CrTaSiC$_3$ (P3m1) was studied in PET-OMat-S (machine-learned potential), where its second-order elastic constant C$_{44}$ equals 47.09 GPa, its Poisson's ratio from the Hill-averaged bulk and shear moduli equals 0.297, its longitudinal sound velocity v$_l$ (polycrystalline) equals 6.097 km s⁻¹, its aggregate shear-wave velocity V$_S$ equals 3.277 km s⁻¹ and its Debye characteristic temperature from elastic data equals 478.0 K.

Within DFT-PBEsol, InAuMg (F$\bar{4}$3m) is found to have a second-order elastic constant C$_{44}$ of 22.74 GPa, a Poisson's ratio from the Hill-averaged bulk and shear moduli of 0.366, a longitudinal sound velocity v$_l$ (polycrystalline) of 3.499 km s⁻¹, an aggregate shear-wave velocity V$_S$ of 1.610 km s⁻¹ and a Debye characteristic temperature from elastic data of 192.5 K.

Within PET-OMAD-S (machine-learned potential), WTi (P4/nmm) is found to have a second-order elastic constant C$_{44}$ of 53.37 GPa, a Poisson's ratio from the Hill-averaged bulk and shear moduli of 0.356, a longitudinal sound velocity v$_l$ (polycrystalline) of 4.372 km s⁻¹, an aggregate shear-wave velocity V$_S$ of 2.065 km s⁻¹ and a Debye characteristic temperature from elastic data of 274.9 K.

Within PET-OMat-S+D3(BJ) (machine-learned potential), TaRb$_2$SBr$_5$ (I4mm) is found to have a second-order elastic constant C$_{44}$ of 9.12 GPa, a Poisson's ratio from the Hill-averaged bulk and shear moduli of 0.281, a longitudinal sound velocity v$_l$ (polycrystalline) of 2.333 km s⁻¹, an aggregate shear-wave velocity V$_S$ of 1.287 km s⁻¹ and a Debye characteristic temperature from elastic data of 134.9 K.

WNb2Al (P4/mmm) was studied in PET-OMAD-S (machine-learned potential), where its second-order elastic constant C$_{44}$ equals 77.99 GPa, its Poisson's ratio from the Hill-averaged bulk and shear moduli equals 0.319, its longitudinal sound velocity v$_l$ (polycrystalline) equals 5.190 km s⁻¹, its aggregate shear-wave velocity V$_S$ equals 2.674 km s⁻¹ and its Debye characteristic temperature from elastic data equals 349.8 K.

Within SevenNet-l3i5 (machine-learned potential), AgAuZnLa (R3m) is found to have a second-order elastic constant C$_{44}$ of 19.53 GPa, a Poisson's ratio from the Hill-averaged bulk and shear moduli of 0.379, a longitudinal sound velocity v$_l$ (polycrystalline) of 3.214 km s⁻¹, an aggregate shear-wave velocity V$_S$ of 1.421 km s⁻¹ and a Debye characteristic temperature from elastic data of 168.8 K.

Within PET-OMat-S (machine-learned potential), ScTiPd2 (P4/mmm) is found to have a second-order elastic constant C$_{44}$ of 43.36 GPa, a Poisson's ratio from the Hill-averaged bulk and shear moduli of 0.382, a longitudinal sound velocity v$_l$ (polycrystalline) of 4.690 km s⁻¹, an aggregate shear-wave velocity V$_S$ of 2.049 km s⁻¹ and a Debye characteristic temperature from elastic data of 266.7 K.

HfZr2GeC4 (P3m1) was studied in PET-OMAD-S (machine-learned potential), where its second-order elastic constant C$_{44}$ equals 32.32 GPa, its Poisson's ratio from the Hill-averaged bulk and shear moduli equals 0.371, its longitudinal sound velocity v$_l$ (polycrystalline) equals 5.542 km s⁻¹, its aggregate shear-wave velocity V$_S$ equals 2.509 km s⁻¹ and its Debye characteristic temperature from elastic data equals 341.2 K.

Y$_3$S$_2$ (R$\bar{3}$m) was studied in PET-OMat-S (machine-learned potential), where its second-order elastic constant C$_{44}$ equals 43.61 GPa, its Poisson's ratio from the Hill-averaged bulk and shear moduli equals 0.267, its longitudinal sound velocity v$_l$ (polycrystalline) equals 5.173 km s⁻¹, its aggregate shear-wave velocity V$_S$ equals 2.917 km s⁻¹ and its Debye characteristic temperature from elastic data equals 334.6 K.

AlHg$_2$CuSe$_4$ (I$\bar{4}$) was studied in SevenNet-l3i5 (machine-learned potential), where its second-order elastic constant C$_{44}$ equals 23.46 GPa, its Poisson's ratio from the Hill-averaged bulk and shear moduli equals 0.349, its longitudinal sound velocity v$_l$ (polycrystalline) equals 3.367 km s⁻¹, its aggregate shear-wave velocity V$_S$ equals 1.620 km s⁻¹ and its Debye characteristic temperature from elastic data equals 182.4 K.

LaZrTaO6 (P-31c) was studied in MACE-MPA-0 (machine-learned potential), where its second-order elastic constant C$_{44}$ equals 51.45 GPa, its Poisson's ratio from the Hill-averaged bulk and shear moduli equals 0.320, its longitudinal sound velocity v$_l$ (polycrystalline) equals 5.727 km s⁻¹, its aggregate shear-wave velocity V$_S$ equals 2.945 km s⁻¹ and its Debye characteristic temperature from elastic data equals 399.9 K.

AlGa$_2$N$_2$As (P3m1) was studied in MACE-MPA-0 (machine-learned potential), where its second-order elastic constant C$_{44}$ equals 41.02 GPa, its Poisson's ratio from the Hill-averaged bulk and shear moduli equals 0.319, its Vickers hardness H$_V$ from an empirical formula equals 6.731 GPa, its longitudinal sound velocity v$_l$ (polycrystalline) equals 5.715 km s⁻¹, its aggregate shear-wave velocity V$_S$ equals 2.949 km s⁻¹ and its Debye characteristic temperature from elastic data equals 402.7 K.

Within MACE-MPA-0+D3(BJ) (machine-learned potential), Ca$_5$OSe$_4$ (I$\bar{4}$m2) is found to have a second-order elastic constant C$_{44}$ of 1.82 GPa and a Poisson's ratio from the Hill-averaged bulk and shear moduli of 0.419.

YRu2SiP (I4mm) was studied in MACE-MPA-0 (machine-learned potential), where its second-order elastic constant C$_{44}$ equals 64.97 GPa, its Poisson's ratio from the Hill-averaged bulk and shear moduli equals 0.266, its longitudinal sound velocity v$_l$ (polycrystalline) equals 5.838 km s⁻¹, its aggregate shear-wave velocity V$_S$ equals 3.294 km s⁻¹ and its Debye characteristic temperature from elastic data equals 429.6 K.

Within PET-OMat-S (machine-learned potential), Bi$_2$Mg$_2$Ba$_2$O (P6$_3$/mmc) is found to have a second-order elastic constant C$_{44}$ of 26.38 GPa, a Poisson's ratio from the Hill-averaged bulk and shear moduli of 0.259, a longitudinal sound velocity v$_l$ (polycrystalline) of 3.213 km s⁻¹, an aggregate shear-wave velocity V$_S$ of 1.832 km s⁻¹ and a Debye characteristic temperature from elastic data of 193.5 K.

Within PET-OMAD-S+D3(BJ) (machine-learned potential), GaInAg$_2$O$_4$ (R$\bar{3}$m) (periodic 1/1 multilayer) is found to have a second-order elastic constant C$_{44}$ of 8.60 GPa and a Poisson's ratio from the Hill-averaged bulk and shear moduli of 0.392.